Simulation summary

compound & case & functional & remark & core-level O 1s binding energy (from the vacuum level of the adsorbate-free surface, calibrated to one measured line) [eV] & core-level O 1s binding-energy shift (relative to the substrate's own line) [eV] \\
\hline
monoclinic ZrO2(-111) hydroxylated to 4.5 bridged OH groups/nm² & O atom (bonded to H and P; donating an H bond to O; one of 2 alike) of intact adsorbed BuPO3H2, coverage 0.75 per nm² & HSE06 ΔSCF on r2SCAN+rVV10 geometries & its lab check passed, but had no case like this; at best metastable, as a reacted form is lower & 537.34 & 2.71 \\